First-principles data

r2SCAN+rVV10 predicts that the reaction Ti-O + H2 → Ti-H + H-O of one molecule with one Ti-O bond in amorphous-phase SrTiO₃ (at one 1.84 Å bond picked for a low product, with the attacked Ti bonded to 5 O, and the leaving O to 1 Ti and 4 Sr at angles of 89°, 95°, 105° and 159° to the bond, in the product) (remark: a learned potential made the glass; other bonds change too; reducing the cations instead may be far more favourable; the attacked bond doesn't fully break) has a QTAIM charge of the attacked Ti center of 2.23 e, a leaving O Bader charge of -1.37 e, a Bader charge on the attacking H atom of the molecule of -0.66 e and a net atomic charge of the transferred H from Bader analysis of 0.59 e.

PBE0-D3(BJ)/SMD//B3LYP-D4 predicts that the wet-etch step in which OH⁻, with N(CH₃)₄⁺ present, breaks the Si-Si bond of SiH-Si at a corner of a ten-atom silicon cluster terminated by H (cluster model of the (111) Si face), in aqueous solution (explicit solvation by 3 extra waters, 1 molar etchant in preassociated form, associative channel) (remark: this method missed its lab check) has a free energy of activation ΔG_act (25 °C, max. rise from reactants or any prior minimum) of 52.3 kJ mol⁻¹ and a common logarithm of the transition-state theory (TST) rate per bond per second with 1 molar pre-associated etchant at 25 °C of 3.6.

HSE06 predicts that an As dangling bond (backed by one As, one Ga and one In) with added NH₂ near the interface of Al₂O₃ on As-terminated In₀.₅Ga₀.₅As(001) (in In₀.₅Ga₀.₅As, 1.3 Å from the lower As-terminated In₀.₅Ga₀.₅As(001)/Al₂O₃ interface (no. 2)) (remark: one site in one model; the passivant also bonds to other atoms; the defect moves or rebonds away from this site; its depth differs with its charge; this method missed its lab check) has an A_iso(75As) of the atom with the highest spin population, q = -1 of 172.8 MHz.

PBEsol on HSE06 geometries predicts that the Ag_Zn–F_O center in B4 ZnO (charge +1, spin 1/2, about Cs symmetry, nucleus: F with 3 Zn at 2.08 to 2.11 Å, part of the defect, 2.58 Å from the atom with the most spin) has a site spin magnetisation (Voronoi-cell integration) of 0.000 electrons.

transition-state theory with Eckart tunneling on CCSD(T)//ωB97X-D3(BJ) predicts that the gas-phase protolysis TiCpCl2F + HF → TiCpClF2 + HCl (remark: the same calculation in ωB97M-V missed its lab check on rates; its basis overbinds saddles with such heavy atoms, so the barrier is probably too low) has a log10 of the bimolecular rate constant in cm³/(molecule·s) at 100 °C (high-pressure limit) of -18.7, a log10 of the bimolecular rate constant in cm³/(molecule·s) at 200 °C (high-pressure limit) of -17.6, a log10 of the bimolecular rate constant in cm³/(molecule·s) at 300 °C (high-pressure limit) of -16.9 and a log10 of the bimolecular rate constant in cm³/(molecule·s) at 400 °C (high-pressure limit) of -16.3.

RPBE//rev-vdW-DF2 gives the reaction CCHCHCHCC* → CCHCHCHC* + C* on Si-terminated TiSi(210) (axes b < c < a) (remark: not checked against measurements; the surface itself rearranges) an energy change of the surface reaction, each species adsorbed on its own of 0.79 eV.

ωB97M-V/SMD//B3LYP-D4 predicts that HF₂⁻-mediated Si–Ge bond scission in the SiGe model cluster Si(OH)₂F-GeH₃ in water (1 M etchant, 3 more waters treated explicitly, associative channel) (remark: this method missed its lab check; ωB97M-V's barriers for Ge and SiGe are far above those from measured etch rates) has a ΔE‡_elec(gas) contribution to ΔG‡ (25 °C) of -121.3 kJ mol⁻¹, a continuum solvation component of the Gibbs free energy barrier at 25 °C of 99.7 kJ mol⁻¹, a zero-point energy contribution to the Gibbs free energy of activation at 25 °C of 9.6 kJ mol⁻¹, a thermal enthalpy term ΔH‡_therm of the Gibbs energy of activation at 25 °C of -1.6 kJ mol⁻¹ and an entropy correction (-TΔS) to the Gibbs activation energy at 25 °C of 54.3 kJ mol⁻¹.

DD-PBE0 on HSE06 geometries gives Au on Si's site next to interstitial vanadium (V, which isn't a vacancy) in diamond cubic Si (Fd-3m) (charge 0, spin 1, about C3v symmetry, nucleus: Si with 4 Si at 2.35 to 2.36 Å, 8.22 Å from the atom with the most spin, mean of 3 alike) a site spin magnetisation (Voronoi-cell integration) of -0.014 electrons.

PBE0-D3(BJ)//ωB97X-D3(BJ) predicts that the gas-phase conversion of MoO₂(NH₂)Br to MoO₂(NH₂)₂ via protonolysis by NH₃ with release of HBr (remark: the same calculation in ωB97M-V missed its lab check on transition metals' reaction enthalpies) has a ΔH_rxn at 298 K of 67.4 kJ mol⁻¹.

r2SCAN predicts that a Ga atom (bonded to 4 O; 3.77 Å from the defect) at interstitial H (charge +1; as a hydroxyl; nearest metals Zn at 2.3 Å, Zn at 2.4 Å, Zn at 2.4 Å, Zn at 2.6 Å and Ga at 3.6 Å) in gallium zinc oxide (amorphous, 1 Ga per 1 Zn) (remark: not checked against measurements; a learned potential made the glass; without the cell's charged background, about 0.2 eV higher per unit of positive charge; with the core hole its sign may differ) has an initial-state ΔBE(Ga 1s) vs. the Ga mean in the defect-free film of 0.06 eV and a defect-induced initial-state shift in the Ga 1s binding energy of the same atom of 0.11 eV.

HSE06//r2SCAN+rVV10 gives the reaction HF(g) → HF(surface, split or whole) on fluorinated anatase TiO2(101), with 5.2 terminal F and 5.2 bridging F per nm², after adsorbing 6.9 HF per nm² (1.16 nm² cell) (remark: not checked against measurements; a rebuilt layer, which a real surface needn't reach) an average reaction energy from zero to this coverage of -0.65 eV and an average reaction energy from 5.2 per nm² to this coverage of -0.64 eV.

r2SCAN+rVV10 predicts that the etch step (*Ge)GeH(OH)2 + HCl(g) → *GeH + GeHCl(OH)2(g) (HCl breaking the last Ge-Ge back bond) on Ge(111), with one H on each top Ge atom (1.25 nm² cell) (remark: this method missed its lab check on barriers) has an energy barrier from the adsorbed reactants to the transition state of 1.44 eV, a relative TS energy (separated reactants = 0) of 1.03 eV and a reverse activation energy relative to the adsorbed products of 1.42 eV.

r2SCAN+rVV10 predicts that adsorption system of NO on hydroxylated In₂O₃(111) (bixbyite), 3.4 bridging OH nm^-2 (molecularly adsorbed at 0.56 per nm²) (remark: not checked against measurements) has an E_slab+ads − E_slab − E_ads,free of -0.42 eV.

HSE06 predicts that V_O–N complex near the a-ZrO₂/a-Al₂O₃ interface (0.1 angstroms inside the Al₂O₃ (amorphous) from interface 1) (remark: one site in one model; the glass itself may hold the carrier; the passivant doesn't stay bonded at the defect; a nearby site is lower; a lower state of another sort isn't counted; includes a wider rearrangement of the stack; an unsure charge correction; its depth differs with its charge; this method missed its lab check) has an E(+5/+4) − EV, with EV of amorphous ZrO₂ of 0.96 eV.

PBEsol predicts that the band of the O-H stretch of OH bonded to Si (the lower in wavenumber of 2 such; one mode per cell) at the reacting site after the step Zn-O-H* + HfCl4 → Zn-O-HfCl3* + HCl (earlier: ZnMe2 binds at O-H and loses Me as CH4, then H2O replaces the grafted group's Me with OH, releasing CH4) on hydroxylated α-cristobalite SiO₂(101) (single silanols, 4.9 OH/nm²) (simulation cell of 1.6 nm²) (remark: the product may have lower forms) has an average bond length for the stretching mode of 0.978 angstrom.

HSE06 gives the Va_B defect in h-BN (P6₃/mmc, No. 194) (spin state with total moment 1 μB for defect charge 0 and 2 μB for defect charge -1) (remark: may be a broken-symmetry spin state; such values missed their lab check) a PL band width W(0 K) for electron capture by the 0 state of 0.49 eV and a spectral width of the emission at T = 0 K (h⁺ capture, initial q = -1) of 0.49 eV.